DFT results

Formula & Symmetry & Theory & Shear modulus [GPa] & Young's modulus [GPa] \\
\hline
DyRh2Ge2 & I4/mmm & r2SCAN meta-GGA & 72 & 185 \\
Ag32Sn7WSe32 & Cm & r2SCAN+rVV10 & 10 & 29 \\
SmGa2 & P6/mmm & r2SCAN+rVV10 & 66 & 156 \\
NaCaSi4 & R3m & r2SCAN meta-GGA & 33 & 82 \\
SiSe2 (silicon diselenide) & P21/c & r2SCAN+rVV10 & 8 & 21 \\
Sr3Ag2 & R-3 & r2SCAN meta-GGA & 10 & 27 \\
Li7W5O16 & P1 & r2SCAN+U+rVV10 & 57 & 143 \\
Ta8Mo & I4/mmm & r2SCAN meta-GGA & 71 & 191 \\
Pb3(PO4)2 (lead phosphate) & C2/c & r2SCAN meta-GGA & 23 & 57 \\
Hf2Te & P4/nmm & r2SCAN+rVV10 & 39 & 92 \\
LaCu3Cr4O12 & Im-3 & r2SCAN meta-GGA & 126 & 319 \\
BaSrSiS4 & P21/c & r2SCAN meta-GGA & 19 & 48 \\